First-principles data

HSE06 predicts that Ba5Ru2O9(O2) in C2/c, No. 15 has a calculated E_gap of 2.7 eV.

HSE06 gives K3Ta3Si2O13 in P-62m, No. 189 a calculated E_gap of 4.6 eV. Experiment gives K3Ta3Si2O13 (phase not stated) a band gap of 4.1 eV (powder).

HSE06 predicts that Li2ZnSiTe4 in I-4, No. 82 has a calculated E_gap of 2.4 eV.

HSE06 predicts that La2Si2O7 (lanthanum pyrosilicate) in C2/m, No. 12 has a calculated E_gap of 6.2 eV.

HSE06 predicts that NiTi7V7O24(PO4) in P1, No. 1 has a calculated E_gap of 2.8 eV.

PBEsol predicts that MnSi2 in I4/mmm has a calculated E_gap of 0.0 eV.

r2SCAN+rVV10 gives LiSi3As3 in P63/m, No. 176 a calculated E_gap of 1.2 eV.

DD-r2SCANH with spin-orbit coupling gives Cs5As3O10 in C2/c, No. 15 a calculated E_gap of 7.6 eV.

an optimally tuned hybrid with spin-orbit coupling gives AgBiS2 (silver bismuth sulphide) in Fd-3m, No. 227 a calculated E_gap of 0.8 eV. As measured, AgBiS2 (phase not stated) has a band gap of 0.9 eV (reflectivity).

HSE06+D3 predicts that NiMo17S36 in Amm2, No. 38 has a calculated E_gap of 0.5 eV.

HSE06 predicts that Mo7Sb8S14 in P3, No. 143 has a calculated E_gap of 0.8 eV.

HSE06 gives zinc-blende GaN in F-43m a calculated E_gap of 3.0 eV. In the lab, it shows a band gap of 3.3 eV (zincblende, direct).

HSE06+D3 predicts that NaMoSe2 in P-1, No. 2 has a calculated E_gap of 1.3 eV.

HSE06 predicts that PdF4 (palladium(IV) fluoride) in Fdd2, No. 43 has a calculated E_gap of 3.0 eV.

HSE06 predicts that IrSiP in Pmn21 has a calculated E_gap of 0.4 eV.

HSE06 predicts that RbBa3V2ReO12 in P-3m1, No. 164 has a calculated E_gap of 4.3 eV.

HSE06 gives RaBaWO5 in C2/m a calculated E_gap of 4.3 eV.

HSEsol predicts that La12BiMg6Pt4IrO36 in P-1, No. 2 has a calculated E_gap of 2.5 eV.

HSE06 predicts that NaMgSnPS in P63mc, No. 186 has a calculated E_gap of 1.5 eV.

HSE06 gives CuPSe in Pbcn, No. 60 a calculated E_gap of 1.5 eV.

r²SCAN gives NaAlO2 in Pna21 a calculated E_gap of 4.6 eV.

HSE06 gives Ca9(HTe)(OH)17 in Cm a calculated E_gap of 4.3 eV.

HSE06 gives K12Hg2BiTe5 in R-3m, No. 166 a calculated E_gap of 1.3 eV.

r²SCAN gives Pm2SiO4Se in Pbcm, No. 57 (remark: 4f levels left out) a calculated E_gap of 3.1 eV.